compound & symmetry & case & functional & remark & result & expt. \\
\hline
CoInSn2 & P-6m2 & - & r2SCAN & - & density 7.790 g/cm³; mean distance to the nearest neighbour 2.639 Å; lattice constant a 4.250 Å; lattice constant c 11.21 Å; mean distance from the Co site to its 8 nearest neighbours 2.633 Å & - \\
Li1 Mn6 O13 Ti2 & R-3, rhombohedral & - & PBE+U & - & largest spin moment on one atom 4.080 μB & - \\
Pd1 Pt1 Si2 & P2$_{1}$/m, monoclinic & (010)-plane biaxial strain: -3%, cell clamped out of plane & PBE & - & density of states within about 0.2 eV of the Fermi level 0.204 states/eV per atom & - \\
SiGa & P63mc & - & r2SCAN & doubtful & energy relative to the I-4m2 structure -51.13 meV/atom & - \\
O2 Ti1 & P4$_{2}$/nmc, tetragonal & - & PBE & - & calculated band gap 2.45 eV & O2 Ti1 (phase not stated): band gap 3.0 eV (bulk) \\
Ag1 Cu3 Pt1 & R3m, rhombohedral & - & EAM (force field) & without LO-TO splitting & top optical phonon 239 cm-1 & - \\
ordered Ge$_{0.25}$Si$_{0.75}$ & P2/m, monoclinic & - & GLLB-SC & - & mean electron mass 0.27 m_e & - \\
Li1 Ni2 Tl1 & P6$_{3}$/mmc, hexagonal & - & PBEsol & - & density of states within about 0.2 eV of the Fermi level 0.611 states/eV per atom & - \\
Au2In & P63/mmc & - & PBE & - & volume 19.7 Å³/atom & - \\
Co1 S4 V1 & Cmmm, orthorhombic & - & LDA & - & lattice constant a 7.419 Å; lattice constant b 7.560 Å; lattice constant c 3.282 Å; density 4.296 g/cm³; mean distance to the nearest neighbour 2.204 Å & - \\
ordered Si$_{0.25}$Ge$_{0.75}$O$_{2}$ & Immm, orthorhombic & under 3 GPa & PBEsol & - & mean electron mass 0.29 m_e & - \\
Ba1 Ge1 O3 & Amm2, orthorhombic & with the lattice vectors of BaSiO$_{3}$ & MACE-MPA-0 (machine-learned potential) & - & bulk modulus 103 GPa & - \\
wurtzite Si$_{0.5}$Ge$_{0.5}$ & P6$_{3}$mc, hexagonal & - & PBE & - & shear modulus (Hill average) 54.96 GPa; Young's modulus (Hill average) 132.2 GPa; energy relative to the Pmma structure 24.65 meV/atom; Poisson's ratio (Hill average) 0.203; Vickers hardness (empirical estimate) 8.298 GPa & - \\
N2 Nb1 V1 & Pmm2, orthorhombic & -0.8% biaxial strain parallel to (001) & PBE & without LO-TO splitting & top optical phonon 616 cm-1 & - \\
GaAlP2 & P3m1 & - & PBEsol & - & volume 20.3 Å³/atom & - \\
ordered W$_{0.6}$Mo$_{0.4}$Si$_{2}$ & C2/m, monoclinic & +1% [010] uniaxial strain & SevenNet-0 (machine-learned potential) & - & volume 13.7 Å³/atom & - \\